According to r²SCAN+rVV10, a neutral Y vacancy (V_Y) (next to 3 Hf, 12 Ni and 1 Y) in rhombohedral Ni8HfY3 (R3m) (36 atoms/cell) has a density of states within about 0.4 eV of the Fermi energy of 0.746 states/eV per atom.

At the r²SCAN level, a neutral P-on-Pt antisite (P_Pt) (next to 3 Sb) in trigonal ordered LaPtSb0.5P0.5 (P3m1) (24 atoms/cell) shows a density of states within about 0.4 eV of the Fermi energy of 0.437 states/eV per atom.